Computed values

Crystal; Space group; System; Theory; Formation enthalpy [eV atom⁻¹]
Y4Ir3; I-43d; -; PBE; -0.71
intermetallic Ca2Rh3Al; P63/mmc; without spin polarization; r2SCAN; -0.63